Calculated properties

hybrid DFT (HSE06) run on GeSi5 (space group P3m1), at 1.5 GPa finished: calculated energy gap = 1.10 eV
DFT (r2SCAN) run on NbRu3Si2 (space group P4/mmm) finished: average volume per atom = 13.4 A^3/atom
hybrid DFT (HSE06) run on HfNb2Mo3 (space group Amm2) finished: density of states within about 0.2 eV of the Fermi energy = 0.737 states/eV per atom
PET-OMat-S (machine-learned potential) run on K2Ca2AsP (space group P-4m2) finished: lowest zone-centre optic mode frequency (negative when imaginary) = 56.05 1/cm